rhombohedral F<sub>12</sub>S<sub>2</sub>Si (No. 148) by DFT-HSE06 -> theoretical electronic band gap 7.19 eV
BaCaTiO4 (P21/c) by r²SCAN with the gap of HSE06, with independent particles -> maximum principal long-wavelength index of refraction 1.89, effective single-oscillator energy 9.7 eV